r2SCAN+U gives orthorhombic Ni3(AsO4)2 (remark: the magnetic order is undecided) a net magnetic moment of 0.15 μB per atom.
r2SCAN meta-GGA gives Li2CdGeSe4 (I-4) a net magnetic moment of 0.00 μB per atom.
r2SCAN meta-GGA gives triclinic Co13Ni2 (P-1) a formation energy of 0.01 eV per atom.
r2SCAN meta-GGA predicts that tetragonal ordered Mg0.5Hg0.5SiP2 (I-4) has a bulk modulus of 82 GPa.
r2SCAN meta-GGA gives CrB-type TaB an excess of the states just below the Fermi level over those just above of -20 % and a density of states on the side that has fewer of 0.16 per eV per atom.
r2SCAN meta-GGA gives tetragonal Cu12SnVAs2S16 (I-42m) a net magnetic moment of 0.00 μB per atom.
r2SCAN meta-GGA predicts that hexagonal BaFe2H6 (P6/mmm) has a bulk modulus of 63 GPa.
r2SCAN meta-GGA predicts that the (11-20) surface of ThFe4Co (P-6m2) has a work function of 3.81 eV.
r2SCAN meta-GGA gives FeCo3 (Pm-3m) a volume of 11.1 Å³ per atom.
r2SCAN+rVV10 gives anti-Ruddlesden–Popper Ca4As2O (I4/mmm) a net magnetic moment of 0.00 μB per atom.
r2SCAN meta-GGA predicts that a (40-1)-oriented surface of monoclinic Fe8Co2Cu (C2/m) has a surface energy of 2.59 J/m².
r2SCAN meta-GGA predicts that a (105)-oriented surface of tetragonal CaNi2GeAs (I4mm) (non-spin-polarized) has a surface energy of 0.99 J/m².
r2SCAN+rVV10 gives monoclinic LiCaI3 (P21/m) a volume of 37.3 Å³ per atom.
r2SCAN+rVV10 gives tetragonal Ba5Bi3O (I4/mcm) a shear modulus of 20 GPa and a Young's modulus of 49 GPa.
r2SCAN meta-GGA gives tetragonal SrRh2H7 (I4/mmm) a volume of 10.1 Å³ per atom.
r2SCAN meta-GGA predicts that rhombohedral Lu2Co3Al (R-3m) has a volume of 15.7 Å³ per atom.
r2SCAN meta-GGA predicts that orthorhombic Ti3Sn has a theoretical band gap of 0.00 eV.
r2SCAN+U predicts that orthorhombic Cu(AsF6)F (Imma) has a formation energy of -2.16 eV per atom.
r2SCAN meta-GGA predicts that monoclinic Ga2Al4O9 (C2/m) has a volume of 9.7 Å³ per atom.
r2SCAN meta-GGA predicts that fresnoite-type Ba2VSi2O8 has a density of 4.48 g/cm³, an energy above competing phases of -7 meV/atom and a cohesive energy of 6.28 eV/atom.
r2SCAN+rVV10 predicts that tetragonal TlYTe4 (P4/nbm) has a bulk modulus of 37 GPa.
r2SCAN meta-GGA gives LuPdZn (P-62m) a volume of 18.6 Å³ per atom.
r2SCAN meta-GGA predicts that a (111)-oriented surface of tetragonal YFe4Al8 (I4/mmm) has a surface energy of 1.78 J/m².
r2SCAN meta-GGA gives monoclinic NiPdSi2 (P21/m) a net magnetic moment of 0.00 μB per atom.